{"compound": "SiC", "space_group": "Cmmm", "system": "neutral C-on-Si antisite, 28-atom cell", "method": "PBE+D3(BJ)", "calculated HOMO-LUMO gap [eV]": 0.000}
{"compound": "Bi2GeSb2Te7", "space_group": "No. 164", "system": "neutral Te_Bi, 36-atom supercell", "method": "rev-vdW-DF2", "mean radial displacement of the defect's first coordination shell (positive outward) [Å]": -0.022, "maximum atomic displacement in the host lattice [Å]": 0.088}
{"compound": "GeNbSi3Ti", "space_group": "No. 5", "system": "(100)-oriented surface, 4.2 Å thick layer", "method": "PBEsol", "vacuum work function [eV]": 4.5}
{"compound": "tetrataenite (FeNi)", "system": "(101)-oriented surface, 4.1 Å thick layer", "method": "PBE", "vacuum work function [eV]": 4.7}
{"compound": "CaN4Sr3Zn2", "space_group": "No. 38", "method": "PW91", "remark": "doubtful: it includes the strain energy of another functional's geometry", "ΔEf [eV per atom]": -0.6}
{"compound": "SnSSe", "space_group": "P3m1", "system": "Cl substituting for S (site 1 of 2), 1 in 8", "method": "PBE+D3(BJ)", "cell parameter a [Å]": 3.775, "c-axis length [Å]": 11.84, "⟨dNN⟩ (dopant site, 3-fold coordination) [Å]": 2.783, "relative variation of the volume per atom [%]": 1.142}
{"compound": "Br6ScV", "space_group": "No. 162", "system": "Ti_Sc, substitution level 1/6", "method": "rVV10", "cell parameter a [Å]": 6.511, "c-axis length [Å]": 6.357, "⟨dNN⟩ (dopant site, 6-fold coordination) [Å]": 2.558, "relative variation of the volume per atom [%]": -0.575}
{"compound": "HfMoN2", "space_group": "No. 187", "system": "(11-20)-oriented surface, 6.0 Å thick layer", "method": "PBEsol", "vacuum work function [eV]": 4.0}
{"compound": "HfSiO4 (hafnium silicate)", "space_group": "No. 216", "system": "(110)-oriented surface, 5.9 Å thick layer", "method": "HSE06", "calculated bandgap [eV]": 6.1, "experiment": "bulk HfSiO4 (amorphous): band gap 6.0 eV"}
{"compound": "Ge2HfSi2Ti", "space_group": "No. 5", "system": "(100)-oriented surface, 6.6 Å thick layer", "method": "RPBE", "vacuum work function [eV]": 3.9}
{"compound": "AuCuSn2", "space_group": "No. 164", "system": "(10-10)-oriented surface, 3.7 Å thick layer", "method": "r²SCAN+rVV10+SOC", "vacuum work function [eV]": 4.5}
{"compound": "ordered CdTe0.75S0.25", "space_group": "No. 215", "method": "LDA", "ΔE_mix vs. F-43m CdS and F-43m CdTe [meV atom⁻¹]": 26.72}
{"compound": "ZrSiC2", "space_group": "P3m1", "system": "neutral Zr-on-Si antisite (site 1 of 3), 36-atom cell", "method": "PBE0@PBE", "calculated largest Eg near the Fermi energy [eV]": 2.052, "calculated HOMO-LUMO gap [eV]": 2.052}
{"compound": "BiSbSeTe2", "space_group": "P2/m", "system": "sheet, 1 layer", "method": "HSE06", "calculated bandgap [eV]": 1.1}
{"compound": "CdCl2 (cadmium chloride)", "space_group": "No. 166", "method": "LDA", "electron effective mass m* [mₑ]": 0.34}
{"compound": "AlBMo MAB phase", "system": "(001)-oriented surface, 7.7 Å thick layer", "method": "r²SCAN+rVV10", "remark": "doubtful: it includes the strain energy of another functional's geometry", "surface formation energy [J m⁻²]": 3.2}